{"compound": "β-Si3N4", "space_group": "P63/m", "system": "As on Si's site", "method": "DD-RSH-CAM", "remark": "this charge state isn't settled", "nearest-neighbor As-N distance (charge state +1) [Å]": 1.76, "distance of the As atom from the lattice site, charge +1 [Å]": 0.01, "nearest-neighbor As-N distance (charge state -1) [Å]": 1.84, "distance of the As atom from the lattice site, charge -1 [Å]": 1.49, "nearest-neighbor As-N distance (charge state -3) [Å]": 1.91, "distance of the As atom from the lattice site, charge -3 [Å]": 1.90}